Computed values

formula  space group  system  experiment  method  remark  result
C4H9NO4Se  No. 7  at a pressure of 2 GPa  -  r2SCAN+D3(BJ)  -  calculated bandgap 4.06 eV
MgHgS2  No. 156  -  -  LDA  -  CBM effective mass 0.11 m_0
CaYPt2Ga  No. 44  -  -  LDA  doubtful: it includes the strain energy of another functional's geometry  E_form -1.03 eV per atom
β-Mn2V2O7  No. 12  (001) biaxial strain, ε = -0.8%  -  HSE06  -  longest Mn bond length in the first coordination shell 2.303 Å; perpendicular strain ε⊥ along the (001) normal 0.782 %
PdPt2NiGe2  P3m1  at 4.5 GPa  -  LAK  -  mean density of states in a window of roughly ±0.2 eV centred on EF 0.355 states/eV per atom
Lu3ScSb4  No. 221  -1.5% [111] uniaxial strain  -  r2SCAN  -  optical reflectance for 589 nm light 41.03 %; refractive index n (λ = 589 nm) 3.648; refractive index n (λ = 193 nm) 1.472; Im(ñ) at 193 nm 2.016
Fe2Pd6CuAg  No. 8  -  -  rSCAN  -  magnetization M 0.76 μB/atom
ScHf2VC4  P2/m  -4.5% biaxial strain in the (010) plane  -  r2SCAN  -  longest C bond length in the first coordination shell 2.295 Å; perpendicular strain ε⊥ along the (010) normal 2.575 %
Zr4Te5S  No. 12  (010) biaxial strain, ε = -3%  -  LDA  doubtful  mean density of states in a window of roughly ±0.2 eV centred on EF 0.383 states/eV per atom
Cu2HgSnS3Se  Cm  -  -  PET-OMAD-S (machine-learned potential)  -  V/N 21.6 Å^3/atom
La2Cr2CSi2  No. 139  -  -  r2SCAN+rVV10  -  V/N 18.4 Å^3/atom
C20H12As4S4  No. 15  -  -  r2SCAN+D3(BJ)  -  V/N 13.6 Å^3/atom
CaMg2S3  No. 12  -  -  PBEsol  -  B0 71 GPa
Ti2Cr  I4/mmm  +1.5% biaxial strain in the (001) plane  -  r2SCAN  -  V/N 15.3 Å^3/atom
antifluorite Mg2Ge  -  +2% [001] uniaxial strain  -  PBEsol+D3(BJ)  -  V/N 20.9 Å^3/atom
DyPr4Fe25  Cmmm  -  -  PBE  -  V/N 14.9 Å^3/atom
SiSe  No. 12  -  -  LDA  -  mean density of states in a window of roughly ±0.2 eV centred on EF 0.075 states/eV per atom
InAlSe2  No. 166  -  -  r2SCAN  doubtful: two programs disagree under PBEsol  c-axis lattice parameter 23.21 Å
CrNiCo4Al2  No. 166  -  -  r2SCAN+rVV10  -  calculated bandgap 0.00 eV
SrPd2SnP  No. 107  in the SrPd2GeP lattice  -  TPSS  -  mean density of states in a window of roughly ±0.2 eV centred on EF 0.386 states/eV per atom
Ti2Ni2Au  No. 127  -  -  SevenNet-l3i5 (machine-learned potential)  -  V/N 14.4 Å^3/atom
TbCuAs2  P4/nmm  +1.5% biaxial strain in the (001) plane, other dimensions held  -  r2SCAN  -  magnetization M 1.52 μB/atom
B27 TiSi  -  strained +2.4% in shear between [001] and [100]  unstrained TiSi (Pnma): band gap = 0 eV (metallic, no gap)  SCAN  -  calculated bandgap 0.00 eV
YPd2Zn3  P6/mmm  on the lattice of YPd2Al3  -  PBEsol  -  calculated bandgap 0.00 eV
Zr6AgSn  Pm-3  -  -  LDA  -  mean density of states in a window of roughly ±0.2 eV centred on EF 0.717 states/eV per atom
InSCl  R3m  -  -  LDA  -  V/N 26.0 Å^3/atom
ZrRh4Ga3  R-3m  +1% biaxial strain in the (0001) plane  -  PBEsol  -  mean density of states in a window of roughly ±0.2 eV centred on EF 0.585 states/eV per atom; strain energy 2.480 meV atom⁻¹; mean in-plane stress σ∥ (positive = tensile) 3.069 GPa
CoPtIr2Ge2Si6  No. 6  (001) biaxial strain, ε = -2%  -  HISS+SOC  -  calculated bandgap 0.00 eV
ZrTaW2C4  C2/m  at 3 GPa  -  MACE-MPA-0 (machine-learned potential)  -  V/N 11.1 Å^3/atom
Hf2ZrSn2Se10  No. 164  -  -  r2SCAN+D3(BJ)  -  E_form -1.12 eV per atom
Mo2CrTaN4  No. 164  -  -  HSE06  -  E_form -0.43 eV per atom
Sr2Mg2ZnAu3Al4  No. 8  -  -  r2SCAN  -  V/N 21.6 Å^3/atom